Computed values

* Mg1 O1 (Fm3̄m), Hg_Mg defect, charge 0, atom: O with 5 Mg at 1.98 to 2.13 Å and 1 Hg at 2.28 Å, 2.3 Å from the defect: r²SCAN ground-state partial charge on oxygen from Bader analysis -1.54 e, shift in the QTAIM atomic charge of O from its value in the defect-free crystal 0.13 e